{"formula": "tetragonal BaTiO3", "sg": "P4mm", "case": "Sb on Ti's site", "xc": "r2SCAN", "remark": "the perfect host is probably unstable at 0 K", "shortest Sb–O bond length, q = +1 [angstrom]": 1.97, "Sb displacement from the ideal lattice site, charge state +1 [angstrom]": 0.12}
{"formula": "orthorhombic ordered Hf₀.₅Zr₀.₅O₂", "sg": "Cmmm, No. 65", "case": "Sb substitutional on Zr", "xc": "HSE06", "shortest Sb–O bond length, q = +1 [angstrom]": 1.99, "Sb displacement from the ideal lattice site, charge state +1 [angstrom]": 0.01, "shortest Sb–O bond length, q = -1 [angstrom]": 2.21, "Sb displacement from the ideal lattice site, charge state -1 [angstrom]": 0.00}
{"formula": "rhombohedral ordered PbZr₀.₅Ti₀.₅O₃", "sg": "R3m, No. 160", "case": "Sb substitutional on Ti", "xc": "HSE06", "remark": "this charge state isn't settled", "shortest Sb–O bond length, q = +1 [angstrom]": 1.96, "Sb displacement from the ideal lattice site, charge state +1 [angstrom]": 0.13, "shortest Sb–O bond length, q = -1 [angstrom]": 2.06, "Sb displacement from the ideal lattice site, charge state -1 [angstrom]": 0.13}
{"formula": "macedonite (lead titanium oxide)", "case": "Sb substitutional on Ti", "xc": "DD-RSH-CAM", "shortest Sb–O bond length, q = +1 [angstrom]": 1.89, "Sb displacement from the ideal lattice site, charge state +1 [angstrom]": 0.22, "shortest Sb–O bond length, q = -1 [angstrom]": 1.96, "Sb displacement from the ideal lattice site, charge state -1 [angstrom]": 0.12}
{"formula": "β-gallia", "sg": "C2/m, No. 12", "case": "Sb substitutional on Ga, Wyckoff position 4i, 6-fold coordinated by O, average bond length 2.00 Å", "xc": "r2SCAN", "remark": "this charge state isn't settled", "shortest Sb–O bond length, q = +2 [angstrom]": 1.96, "Sb displacement from the ideal lattice site, charge state +2 [angstrom]": 0.03, "shortest Sb–O bond length, q = +1 [angstrom]": 2.07, "Sb displacement from the ideal lattice site, charge state +1 [angstrom]": 0.05, "shortest Sb–O bond length, q = 0 [angstrom]": 2.17, "Sb displacement from the ideal lattice site, charge state 0 [angstrom]": 0.15}
{"formula": "α-quartz germanium oxide", "case": "Sb substitutional on Ge", "xc": "r2SCAN", "shortest Sb–O bond length, q = -1 [angstrom]": 1.96, "Sb displacement from the ideal lattice site, charge state -1 [angstrom]": 0.51}
{"formula": "B-Nb2O5", "sg": "C2/c", "case": "Sb on Nb's site", "xc": "r2SCAN", "shortest Sb–O bond length, q = 0 [angstrom]": 1.92, "Sb displacement from the ideal lattice site, charge state 0 [angstrom]": 0.15}
{"formula": "wurtzite BeO", "sg": "P63mc", "case": "Sb on Be's site", "xc": "r2SCAN", "shortest Sb–O bond length, q = -3 [angstrom]": 2.11, "Sb displacement from the ideal lattice site, charge state -3 [angstrom]": 0.63, "shortest Sb–O bond length, q = -4 [angstrom]": 2.30, "Sb displacement from the ideal lattice site, charge state -4 [angstrom]": 0.20, "shortest Sb–Be bond length, q = -5 [angstrom]": 2.35, "Sb displacement from the ideal lattice site, charge state -5 [angstrom]": 0.12}
{"formula": "anatase (titanium(IV) oxide)", "case": "Sb substitutional on Ti", "xc": "r2SCAN", "shortest Sb–O bond length, q = +1 [angstrom]": 1.95, "Sb displacement from the ideal lattice site, charge state +1 [angstrom]": 0.01}